Computed values

[r2SCAN with semicore states] amorphous InGaZnO4, In atom (bonded to 6 O at 2.11 to 2.32 Å), defect-free, quenched sample 3 (remark: such values missed their lab check, which had only other elements; a learned potential made the glass): quadrupole coupling C_Q of ¹¹⁵In = -191 MHz